DFT results

Within BEEF-vdW, hcp Cu is found to have a bulk elastic modulus of 120 GPa. In the lab, Cu (Fm-3m) shows a bulk modulus of 140 GPa (cold-drawn).